DFT results

Mo4Lu2O15 (P2_1/c, No. 14) by r2SCAN+U -> theoretical minimum vertical gap between the valence and conduction bands 3.84 eV
ZnBe3Se4 (I-42m) by r2SCAN+rVV10 -> volume 18.4 Å³ per atom
Ga2Al3O8 (C2/m), neutral O vacancy by r²SCAN -> change in net magnetic moment per vacancy -2.01 μ_B
SrSc2O4 (Cmcm) by r2SCAN+rVV10 -> volume 12.5 Å³ per atom
MgS2O7 (P-1, No. 2) by r²SCAN -> rigidity modulus 21 GPa, tensile modulus 54 GPa
Bi2TaLu6 (P-62m, No. 189) by r²SCAN -> volume 27.4 Å³ per atom
Zr2Rh (I4/mcm) by r²SCAN -> rigidity modulus 10 GPa, tensile modulus 28 GPa
GdB2O4F (P2_1/c, No. 14) by r²SCAN -> bulk modulus 169 GPa